| formula | space group | functional | calculated band gap [eV] |
|---|---|---|---|
| rhombohedral SrGeS₂ | R3̄m | HSE06 | 2.35 |
| orthorhombic Rb₂ZnO₂ | Ibam | r²SCANh | 3.44 |